DFT results

When an O atom (bonded to 1 Zn at 1.95 Å and 2 In at 2.07 Å; 5.7 Å from the defect's centre; 6.8 Å into the amorphous In3GaZn2O8 from the interface) at an O vacancy (charge 0; 6.8 Å into the amorphous In3GaZn2O8 from the interface) in a stack of amorphous Al2O3 on an amorphous In3GaZn2O8 substrate is calculated with r2SCAN ΔSCF on HSE06 geometries (remark: atoms' shifts narrowly missed their lab check; one small model of the interface; includes a wider rearrangement of the stack; atoms move off their sites), the core-level O 1s binding-energy shift (relative to the same atom without the defect) is -0.21 eV.
When the band of the C-H stretch of CH3 bonded to Al and Mo (the higher in wavenumber of 2 such; one mode per cell) at the reacting site after the step AlMe3 → AlMe2* + Me* on pristine Mo(110) slab (1.1 nm² cell) is calculated with rev-vdW-DF2 (remark: not checked against measurements; the product may have lower forms), the infrared intensity (per cell, field normal to the surface) is 3.5 km/mol.
When an O atom (bonded to 1 Ga and 2 Zn; 3.98 Å from the defect) at interstitial H (charge +1; as a hydroxyl; nearest metals Zn at 2.4 Å, Ga at 2.4 Å, Zn at 2.5 Å, Zn at 2.7 Å and Ga at 2.9 Å) in amorphous Ga-Zn mixed oxide with a molar Ga-to-Zn ratio of 1:2 is calculated with LAK on r2SCAN geometries (remark: such values missed their lab check; a learned potential made the glass; the sign means little, as η is near 1), the quadrupole coupling C_Q of ¹⁷O is 4.48 MHz.
We ran r2SCAN+rVV10 on Mo-site As in free-standing 2H-MoS2 single layer (remark: a lower bound, as the guest's own compounds aren't counted; not checked against measurements) and found that its formation energy when neutral (Mo-rich, with As from solid As) is 5.79 eV and its formation energy when neutral (S-rich, with As from solid As) is 3.02 eV.
We ran r²SCAN on an O atom (bonded to 3 Ga; 3.70 Å from the defect) at interstitial H (charge -1; as H on metal; nearest metals Ga at 1.5 Å, In at 2.2 Å, Ga at 2.7 Å, Ga at 3.1 Å and Ga at 3.2 Å) in amorphous In-Ga mixed oxide with a molar In-to-Ga ratio of 1:5 (remark: such values missed their lab check; a learned potential made the glass; usually not the lowest form at this charge) and found that its quadrupole coupling C_Q of ¹⁷O is 5.49 MHz and its field-gradient asymmetry η is 0.80.
We ran PBEsol + Landauer transport on Ru occupying Al sites at a symmetric tilt boundary in CsCl-type NiAl (Σ = 5, boundary plane (210), tilt axis [001]) (2.73 solute atoms per nm²) (remark: the same calculation in r2SCAN missed its lab check on pure metals' clean boundaries; may not be converged) and found that its specific resistance added to the clean boundary's is 0.162 fΩ m², its specific resistance is 0.945 fΩ m², its mean electron reflection probability is 49.2 % and its Landauer conductance per area is 0.5201 ×10¹⁵ S/m².
We ran ωB97M-V/C-PCM//B3LYP-D4 on the aqueous WO2(OH)-OWO2OH + H3PO4 reaction (W–O cleavage, WO3 cluster model) (6 further explicit waters, etchant at 1 mol/L, a path on which the metal first binds the new group) (remark: this method missed its lab check; includes the metal's uptake of water; the metal may hold too few waters; forms with a further bridge, which can be much lower, were left out) and found that its Gibbs energy of the reactant complex relative to the separated reactants (25 °C) is -99.1 kJ/mol, its Gibbs energy of the first transition state relative to the separated reactants (W-O forms, 25 °C) is -66.2 kJ/mol, its Gibbs energy of the intermediate relative to the separated reactants (with the bond whole and a new group other than water on the metal, 25 °C) is -109.4 kJ/mol and its Gibbs energy of the product complex relative to the separated reactants (25 °C) is -89.0 kJ/mol.
We ran PBE0-D3(BJ)//ωB97X-D3(BJ) on the gas-phase dissociation NbF5(PMe3) → NbF4(PMe3) + F (remark: not checked against measurements) and found that its bond dissociation energy at 0 K is 5.24 eV.